{"compound": "CaCO3-IIIb", "system": "(001) slab, t_film = 12.4 Å", "method": "HISS", "EA [eV]": 0.83}
{"compound": "Fe2P2O7", "space_group": "C2/m", "system": "(010) slab, t_film = 8.0 Å", "method": "PBEsol", "EA [eV]": 4.61}
{"compound": "LiSr2RuO6", "space_group": "I4/m", "system": "(100) surface, 5.4 Å film", "method": "HSE06", "EA [eV]": 4.18}
{"compound": "Li2SrSnSe4", "space_group": "I-42m", "system": "(100) slab, t_film = 10.5 Å", "method": "HISS+SOC", "EA [eV]": 3.86}
{"compound": "Ba2BiNbO6", "space_group": "C2/m", "system": "(010) slab, t_film = 9.0 Å", "method": "r2SCAN+rVV10", "EA [eV]": 3.50}
{"compound": "Cs2HgF4", "space_group": "I4/mmm", "system": "(001) slab, t_film = 21.4 Å", "method": "HSE06", "EA [eV]": 2.27}
{"compound": "Bi2Sb2S3Se3", "space_group": "Pmc21", "system": "sheet, layer count 1", "method": "PBEsol", "remark": "doubtful", "EA [eV]": 4.56}
{"compound": "InAl3As4", "space_group": "P3m1", "system": "(11-20) slab, t_film = 4.1 Å", "method": "HSE06", "EA [eV]": 3.42}
{"compound": "Ca2N2S", "space_group": "C2/c", "system": "(010) slab, t_film = 3.9 Å", "method": "LDA", "EA [eV]": 2.98}
{"compound": "H2HgNCl", "space_group": "Pmma", "system": "sheet, 2-layer stack", "method": "HSE06+D3", "EA [eV]": 6.04}
{"compound": "Ba3CrN3", "space_group": "P63/m", "system": "(0001) slab, t_film = 10.8 Å", "method": "r²SCAN", "EA [eV]": 1.84}
{"compound": "Ge3O4", "system": "(010) film, thickness ~12 Å, S replacing the outermost O atoms", "method": "r²SCAN", "EA [eV]": 3.96}
{"compound": "Mg2CdS3", "space_group": "Fdd2", "system": "(010) surface, 18.1 Å film", "method": "HSE06", "EA [eV]": 3.39}
{"compound": "PtSi", "system": "(101) film, thickness ~8 Å, Ni replacing the outermost Pt atoms", "method": "HSE06", "remark": "doubtful", "EA [eV]": 4.47}
{"compound": "YAlCO", "space_group": "P63mc", "system": "(11-20) slab, t_film = 6.9 Å", "method": "N12-SX", "EA [eV]": 1.40}
{"compound": "SrHI", "system": "sulfur-for-iodine substitution in a sheet, 1 in every 8 substituted", "method": "LDA", "EA [eV]": 5.95}
{"compound": "Ag2TlAsS4", "space_group": "I222", "system": "(001) surface, 12.1 Å film", "method": "v2-sregTM", "EA [eV]": 4.14}
{"compound": "KNa2Sb", "space_group": "Fm-3m", "system": "(110) slab, t_film = 10.9 Å", "method": "rev-vdW-DF2", "EA [eV]": 2.94, "lab value": "KNa2Sb (Fm-3m): electron affinity = 1 eV"}
{"compound": "GeTe2", "space_group": "I-42d", "system": "(110) slab, t_film = 16.4 Å", "method": "HSEsol+SOC", "EA [eV]": 4.79}
{"compound": "SnO2", "space_group": "Pnma", "system": "(001) slab, t_film = 16.9 Å", "method": "vdW-DF2", "EA [eV]": 6.81, "lab value": "SnO2 (P42/mnm): electron affinity = 4.45 eV"}
{"compound": "Cs2Se", "system": "(010) film, thickness ~10 Å, Rb replacing the outermost Cs atoms", "method": "PBEsol", "EA [eV]": 1.27}
{"compound": "Mg2ZnO3", "space_group": "Cmc21", "system": "(110) slab, t_film = 9.8 Å", "method": "r²SCAN", "EA [eV]": 3.01}
{"compound": "Ag2ClBr", "space_group": "Fmm2", "system": "(100) slab, t_film = 5.6 Å", "method": "mTASK", "EA [eV]": 2.39}
{"compound": "BeZnS2", "space_group": "Pmn21", "system": "(010) slab, t_film = 21.7 Å", "method": "HLE17", "EA [eV]": 3.33}
{"compound": "TlCuBiCl6", "space_group": "C2", "system": "(100) slab, t_film = 13.8 Å", "method": "r2SCAN+rVV10", "EA [eV]": 6.14}
{"compound": "Hg3ZnTe4", "space_group": "R3m", "system": "(11-20) slab, t_film = 9.1 Å", "method": "HSE06", "EA [eV]": 3.92}
{"compound": "CdSn3Se4", "space_group": "P4/mmm", "system": "(110) surface, 5.9 Å film", "method": "BLYP", "EA [eV]": 3.39}
{"compound": "SnGeSi4", "space_group": "I-4m2", "system": "(100) surface, 6.0 Å film, hydrogen-capped", "method": "optPBE-vdW", "EA [eV]": 3.56}
{"compound": "HfSnS3Se", "space_group": "Imm2", "system": "(110) slab, t_film = 5.2 Å", "method": "r²SCAN", "EA [eV]": 4.73}
{"compound": "CaS2O6", "system": "Sc substituting for Ca in a sheet, 1 in 4", "method": "r2SCAN+D3(BJ)", "EA [eV]": 2.22}
{"compound": "CsPrS2", "space_group": "R-3m", "system": "(11-20) slab, t_film = 4.2 Å", "method": "HSE06", "remark": "doubtful: this k-mesh is coarse for a metal", "EA [eV]": 1.44}
{"compound": "Cs2MoOBr5", "space_group": "I4mm", "system": "(100) surface, 15.0 Å film", "method": "HISS", "EA [eV]": 4.12}